Al8Si in I4/mmm, Cd substituting for Al (next to 10 Al and 2 Si), 1 in 64; r2SCAN; lattice parameter a 8.472 angstrom; c 3.952 angstrom; avg. dopant–NN distance (12 neighbors) 2.884 angstrom; lattice volume change on a per-atom basis 0.694 %
ordered Hf1.5Zr0.5CN in P4mm, #99; optB88-vdW (remark: doubtful: the k-mesh, or the interpolation on it, may be too coarse); density of states N(E) averaged over approximately E_F ± 0.4 eV 0.190 states/eV per atom
CoNi in R-3m, #166, (10-11) facet, thickness t = 8.5 Å; vdW-DF-C09; calculated band gap 0.00 eV
HgO in P3221, Bi substituting for Hg, 1 in 12; HSE06; calculated largest E_g near the Fermi energy 1.593 eV; calculated HOMO-LUMO energy gap ΔE_HL 0.000 eV [lab value: undoped HgO (Pnma): band gap 2.2 eV]